## K2Ag2SeTe in P4mm, neutral Ag interstitial, 24-atom cell, from the pure elements
PBEsol results
defect formation energy: 1.72 eV

## orthorhombic PtSi in Pnma, neutral Si on the Pt site, 32-atom cell, Pt-rich growth conditions
PET-MAD-S 1.6 (machine-learned potential) results
defect formation energy: 4.26 eV

## rutile GeO$_2$, neutral Ge-site vacancy, 48-atom cell, Ge-rich growth conditions
r2SCAN+D3(BJ) results
defect formation energy: 13.00 eV

## SnPtS2Te2 in Cm, neutral Pt vacancy, 24-atom cell, from the pure elements
PBEsol results
defect formation energy: 1.80 eV

## ordered Sn$_{0.375}$Si$_{0.625}$ in P$\bar{4}$3m, neutral Si-site vacancy (next to 4 Si), 32-atom cell, Sn-rich growth conditions
PBEsol results
defect formation energy: 3.43 eV

## ordered GaSe$_{0.5}$S$_{0.5}$ in P6$_3$mc, neutral Se on the Ga site (next to 1 Ga and 3 Se), -1.5% biaxial (0001) strain, 32-atom supercell, elemental reference states
PBE+D3(BJ) results
defect formation energy: 2.38 eV

## rubidium zinc arsenide (RbZn$_4$As$_3$) in P4/mmm, neutral Rb-site vacancy, 32-atom cell, μ$_i$ = μ$_i$(pure element)
r²SCAN results
defect formation energy: 2.30 eV

## GeSb$_2$SeTe$_3$, neutral Se-site vacancy in a sheet, 28-atom cell, μ$_i$ = μ$_i$(pure element)
PBEsol results
defect formation energy: 1.72 eV